## thallium lanthanum neptunium oxide TlLa2NpO8 in P2/m, No. 10
r²SCAN+SOC results
valence spin splitting: 0.00 meV
valence spin splitting coefficient α: 0.00 eV Å
conduction spin splitting: 0.00 meV
conduction spin splitting coefficient α: 0.00 eV Å

## SrGe2As2 in P42mc, No. 105
r²SCAN+SOC results
valence spin splitting: 0.00 meV
conduction spin splitting: 11 meV

## Sr7W4O19 in C2/m
r²SCAN+SOC results
valence spin splitting: 0.00 meV
valence spin splitting coefficient α: 0.00 eV Å
conduction spin splitting: 0.00 meV
conduction spin splitting coefficient α: 0.00 eV Å

## rubidium thallium indium fluoride RbTl2In3F12 in R-3m, No. 166
r²SCAN+SOC results
valence spin splitting: 0.00 meV
valence spin splitting coefficient α: 0.00 eV Å
conduction spin splitting: 0.00 meV
conduction spin splitting coefficient α: 0.00 eV Å